gaseous PdCp2, name: bis(cyclopentadienyl)palladium by ωB97M-V without VV10//ωB97X-D3(BJ) (remark: not checked against measurements; a ground state's spin is unsure) → mean electronic polarisability at zero frequency 22.6 Å^3
the reaction CH3CH2I* → C2H5* + I* on Ru(0001) precovered with 9.8 CO per nm², 1.02 nm² cell by r²SCAN+rVV10//rev-vdW-DF2 (remark: the same calculation in rev-vdW-DF2 missed its lab check on clean surfaces' barriers; any barrier to entering the layer is left out) → transition-state energy relative to the gas-phase reactant -0.99 eV